A Si dangling bond (backed by three Si, a model of the Pb1 centre) with added H near the interface of SiO2/Si(001) (in the silicon, 0.7 Å away from interface 2) was studied in r2SCAN (remark: one site in one model; shallow levels aren't counted; a lower structure may be missing), where its charge state stable for all Fermi levels in the Si band gap equals 0.00 e.
a regular Si-Si bond with added O near the interface of Si4O5N2 on Si(001) (in the silicon, 1.0 Å away from interface 1) was studied in HISS (remark: one site in one model; shallow levels aren't counted), where its charge state stable for all Fermi levels in the Si band gap equals 0.00 e.
an O vacancy near the interface of HfO2 on SiO2 on Si(110) (1.6 Å into the amorphous SiO2 from interface 2, the first interface of SiO2 with HfO2, at a site bonded to 2 Si) was studied in HSE06 (remark: one site in one model; shallow levels aren't counted), where its charge state stable for all Fermi levels in the Si band gap equals 0.00 e.